{"compound": "PdIn₂ (1 0 0)", "space_group": "I4/mcm", "system": "13.1 Å thick", "method": "r2SCAN+D3(BJ)", "work function [eV]": 3.9}
{"compound": "Sc4RhGa3", "space_group": "P4/mmm", "system": "(110) surface, 4.7 Å film", "method": "PBEsol", "work function [eV]": 3.7}
{"compound": "ordered MoP₁.₅As₀.₅ (0 1 0)", "space_group": "Cm", "system": "4.7 Å thick", "method": "LDA", "work function [eV]": 4.6}
{"compound": "Ti3Ir2NiIn2Al", "space_group": "Amm2", "system": "(010) surface, 6.3 Å film", "method": "r2SCAN+rVV10", "work function [eV]": 4.6}
{"compound": "AuSnBi (1 1 0)", "space_group": "F4̄3m", "system": "9.7 Å thick", "method": "r2SCAN+SOC", "remark": "doubtful: the k-mesh, or the interpolation on it, may be too coarse", "work function [eV]": 4.2}
{"compound": "Y2ZnAl", "space_group": "Fm-3m", "system": "(110) surface, 10.0 Å film", "method": "r²SCAN", "work function [eV]": 3.6}
{"compound": "CrCuAl", "space_group": "P4/nmm", "system": "(101) surface, 8.3 Å film", "method": "r2SCAN+rVV10", "work function [eV]": 4.1}
{"compound": "La₃IrNi₂Zn₃ (101̄0)", "space_group": "P6̄2m", "system": "18.5 Å thick", "method": "vdW-DF-cx", "work function [eV]": 2.0}
{"compound": "ordered TaW₀.₂Mo₀.₈ (1 1 0)", "space_group": "P4/mmm", "system": "6.8 Å thick", "method": "r²SCAN", "work function [eV]": 4.8}
{"compound": "PtNi₄CuAl₄ (0 1 0)", "space_group": "Amm2", "system": "7.6 Å thick", "method": "HSE06", "work function [eV]": 4.8}
{"compound": "Ca2MgIn6", "system": "(10-10) film, about 11 Å thick (on the ordered crystal's own axes), with Tl for the outermost In", "method": "r²SCAN", "work function [eV]": 3.5}
{"compound": "Zr₃NbN₄ (112̄0)", "space_group": "R3̄m", "system": "8.0 Å thick", "method": "PBEsol", "work function [eV]": 3.1}
{"compound": "Cr₂HfVN₄ (112̄0)", "space_group": "R3m", "system": "7.6 Å thick", "method": "SOGGA", "work function [eV]": 3.7}
{"compound": "ScAg8Zn2", "system": "(110) film, about 8 Å thick (on the ordered crystal's own axes), with Au for the outermost Ag", "method": "vdW-DF3-opt2", "work function [eV]": 4.8}
{"compound": "ScZr₄In (0 1 0)", "space_group": "Cmmm", "system": "21.2 Å thick", "method": "optB86b-vdW", "work function [eV]": 4.1}
{"compound": "Ta3Mo", "space_group": "I4/mmm", "system": "(100) surface, 11.5 Å film", "method": "LDA", "work function [eV]": 4.6}